Simulation summary

crystal, space group, system, theory, remark, result
Cs2CrCl4, I4/mmm, +2% biaxial strain in the (001) plane, SCAN, doubtful: it includes the strain energy of another functional's geometry, strain energy per atom -3.439 meV per atom
GaInSe₂, -, isolated sheet, HSE06@PBE, doubtful, VBM depth below vacuum 6.43 eV
SnVS₄, No. 164, uniaxial strain ∥ [11̄00]: -1%, PBE+D3(BJ), -, length of lattice vector a 3.450 Å; c-axis lattice parameter 11.30 Å; volumetric mass density 4.222 g/cm³; ⟨dNN⟩ 2.460 Å; shortest S–neighbor distance in the first coordination shell 2.397 Å; longest S bond length in the first coordination shell 2.531 Å
InScN₂, No. 156, -, PET-MAD-S 1.6 (machine-learned potential), -, softest optical mode frequency at q = 0 (negative if unstable) 73.46 cm⁻¹